DFT-PBE predicts that TiHf₃C₃N (#160) has a heat of formation of -1.20 eV atom⁻¹.

GFN1-xTB (tight binding) predicts that SnGe₇ (#146) has a density of states N(E) averaged over approximately EF ± 0.2 eV of 0.348 states/eV per atom.

DFT (LDA) predicts that Ta₃VO₁₀ (#6) (ε_biax = +3.6% in the (001) plane) has a lattice parameter along the a axis of 3.986 Å, a unit-cell parameter b of 3.888 Å, a unit-cell edge length c of 12.27 Å, a density ρ of 6.580 g/cm³, an average nearest-neighbor distance ⟨dNN⟩ of 1.834 Å and a smallest first-neighbour distance of tantalum of 1.811 Å.

DFT (r2SCAN) predicts that MgSiAs₂O₈ (#38) (uniaxial strain ε = -2% along [010]) has a strain-induced change in total energy of 4.605 meV per atom and a tension-positive uniaxial stress of -6.369 GPa.

PBE+U predicts that EuMoB₃ (#11) has a lattice parameter along the a axis of 5.596 Å, a unit-cell parameter b of 3.130 Å, a unit-cell edge length c of 7.090 Å and a conventional unit cell angle β of 104.7 deg.

PET-MAD-S 1.6 (machine-learned potential) gives Sn₃SiGe₄ (#8) (uniaxial strain ε = -2.25% along [010]) an average volume per atom of 26.9 Å³/atom.

DFT-PBEsol predicts that YScAlN₃ (#156) has a lattice parameter along the a axis of 3.180 Å, a unit-cell edge length c of 7.704 Å, a density ρ of 4.992 g/cm³, an average nearest-neighbor distance ⟨dNN⟩ of 2.210 Å, a smallest first-neighbour distance of nitrogen of 2.142 Å and a longest N bond length in the first coordination shell of 2.341 Å.

DFT-PBE predicts that SrBiCuS₃ (#63) (remark: doubtful) has a harmonic average of the effective mass of holes over crystal directions of 5.502 m₀.

DFT (LDA) gives InF₃ (#221) (remark: doubtful) a lowest optical-branch frequency at the BZ center (negative for an imaginary mode) of 125.4 cm-1.

DFT-PBE gives ZnTe (P63mc) (+1.5% uniaxial strain along [11-20], other dimensions held) a theoretical band gap Eg of 1.28 eV. When unstrained ZnTe (F-43m) is measured, the band gap is 2.26 eV (bulk).

PBE+U gives Mn₂Tl₃V₃O₁₄ (#157) a total magnetic moment per atom of 0.18 μB/atom.

optB88-vdW predicts that Mo2VN3 (P-6) has a density of states N(E) averaged over approximately EF ± 0.2 eV of 0.830 states/eV per atom.

DFT-PBE predicts that NaFeAsO₄ (#62) (remark: not the ground state) has a maximum local spin moment of 3.344 μ_B.

GFN1-xTB (tight binding) predicts that InGa₄As₅ (#160) has a second-order elastic constant C44 of 22.09 GPa.

DFT (r2SCAN) predicts that Al₂NP (#156) (ε_biax = +1% in the (0001) plane) has a lowest optical-branch frequency at the BZ center (negative for an imaginary mode) of 160.3 cm-1.

DFT-PBE predicts that LuSe (#216) (remark: doubtful: it includes the strain energy of another functional's geometry) has a ΔE relative to the B1 phase of 343.8 meV per atom.